Simulation summary

r2SCAN+rVV10 with HSE06 band edges gives Fe_i in wurtzite CdS (space group P63mc, no. 186) (Δμi = 0 for all elements, relative to the elemental phases) (remark: a lower state may be missing; not checked against measurements) a midgap formation energy of 1.32 eV and an equilibrium charge state for a mid-gap Fermi level of 2 e.
rev-vdW-DF2 with HSE06 band edges predicts that H on C's site in 4H-SiC (space group P63mc) (on the 2a site with 4 Si neighbours at a mean 1.89 Å, with the pure elements as reservoirs) (remark: not checked against measurements) has a midgap formation energy of 4.13 eV and an equilibrium charge state for a mid-gap Fermi level of 1 e.
DFT-HSE06 predicts that Ag_Si in α-quartz SiO2 (space group P3221, no. 154) (Δμi = 0 for all elements, relative to the elemental phases) (remark: not checked against measurements) has a midgap formation energy of 12.24 eV, an equilibrium charge state for a mid-gap Fermi level of -1 e, a defect formation energy at the valence band maximum (q = +2) of 10.67 eV, a defect formation energy at the valence band maximum (q = 0) of 13.74 eV, a defect formation energy at the valence band maximum (q = -1) of 16.16 eV and a defect formation energy at the valence band maximum (q = -2) of 20.52 eV.
DFT-HSE06 predicts that Ga_W in 2H-WS2 (Δμi = 0 for all elements, relative to the elemental phases) (remark: a lower state may be missing; a hybrid suits this metal reservoir poorly; not checked against measurements) has a midgap formation energy of 4.53 eV, an equilibrium charge state for a mid-gap Fermi level of -1 e, a defect formation energy at the valence band maximum (q = 0) of 4.87 eV and a defect formation energy at the valence band maximum (q = -1) of 5.32 eV.
DFT-HSE06 gives Fe_Al in α-Al2O3 (Δμi = 0 for all elements, relative to the elemental phases) (remark: a hybrid suits this metal reservoir poorly; not checked against measurements) a midgap formation energy of 3.90 eV, an equilibrium charge state for a mid-gap Fermi level of 0.00 e, a defect formation energy at the valence band maximum (q = +2) of 2.26 eV, a defect formation energy at the valence band maximum (q = +1) of 2.76 eV, a defect formation energy at the valence band maximum (q = 0) of 3.90 eV and a defect formation energy at the valence band maximum (q = -1) of 8.12 eV.
rev-vdW-DF2 with HSE06 band edges gives In_Li in ferroelectric LiTaO3 (space group R3c, no. 161) (Δμi = 0 for all elements, relative to the elemental phases) (remark: not checked against measurements) a midgap formation energy of 1.42 eV and an equilibrium charge state for a mid-gap Fermi level of 2 e.
rev-vdW-DF2 with HSE06 band edges gives Br_Se in gamma-InSe (Wyckoff site 3a, coordination number 3 with In ligands, mean distance 2.65 Å, each chemical potential equal to the energy per atom of the pure element) (remark: not checked against measurements) a midgap formation energy of 0.34 eV and an equilibrium charge state for a mid-gap Fermi level of 1 e.
r2SCAN with HSE06 band edges gives Mg on In's site in wurtzite InN (space group P63mc) (with the pure elements as reservoirs) (remark: an unsure finite-size correction; not checked against measurements) a midgap formation energy of 0.21 eV and an equilibrium charge state for a mid-gap Fermi level of -1 e.
rev-vdW-DF2 with HSE06 band edges gives Cu_i in ζ-Nb2O5 (Δμi = 0 for all elements, relative to the elemental phases) (remark: a lower state may be missing; not checked against measurements) a midgap formation energy of -0.04 eV and an equilibrium charge state for a mid-gap Fermi level of 2 e.
rev-vdW-DF2 with HSE06 band edges predicts that O_i in As2Se3 (space group C2/m, no. 12) (Δμi = 0 for all elements, relative to the elemental phases) (remark: a lower state may be missing; not checked against measurements) has a midgap formation energy of -0.64 eV and an equilibrium charge state for a mid-gap Fermi level of 0.00 e.
r2SCAN+rVV10 with HSE06 band edges predicts that Si_i in 2H-MoSe2 (space group P63/mmc, no. 194) (Δμi = 0 for all elements, relative to the elemental phases) (remark: a lower state may be missing; not checked against measurements) has a midgap formation energy of 3.23 eV and an equilibrium charge state for a mid-gap Fermi level of 0.00 e.
DFT-HSE06 gives O_i in In4AsP3 (space group P-43m, no. 215) (atomically ordered alloy, each species in equilibrium with its pure elemental phase) (remark: a lower state may be missing; not checked against measurements) a midgap formation energy of -1.15 eV, an equilibrium charge state for a mid-gap Fermi level of 0.00 e and a defect formation energy at the valence band maximum (q = 0) of -1.15 eV.
rev-vdW-DF2 with HSE06 band edges predicts that As_Si in zinc-blende GeSi (Δμi = 0 for all elements, relative to the elemental phases) (remark: not checked against measurements) has a midgap formation energy of 0.34 eV and an equilibrium charge state for a mid-gap Fermi level of 1 e.
r2SCAN with HSE06 band edges predicts that interstitial Cu in Si2ON2 (space group Cmc21) (with the pure elements as reservoirs) (remark: a lower state may be missing; not checked against measurements) has a midgap formation energy of 2.66 eV and an equilibrium charge state for a mid-gap Fermi level of 1 e.
DFT-HSE06 gives Ta on Ge's site in alpha-GeTe (space group R3m) (with the pure elements as reservoirs) (remark: a hybrid suits this metal reservoir poorly; not checked against measurements) a midgap formation energy of 0.95 eV, an equilibrium charge state for a mid-gap Fermi level of 0.00 e, a defect formation energy at the valence band maximum (q = +3) of 0.40 eV, a defect formation energy at the valence band maximum (q = +1) of 0.66 eV and a defect formation energy at the valence band maximum (q = 0) of 0.95 eV.
rev-vdW-DF2 with HSE06 band edges gives W_Ga in monoclinic Ga2O3 (at the 4i position with 6 O nearest neighbours, average bond length 2.00 Å, with elemental reservoirs) (remark: not checked against measurements) a midgap formation energy of -0.27 eV and an equilibrium charge state for a mid-gap Fermi level of 2 e.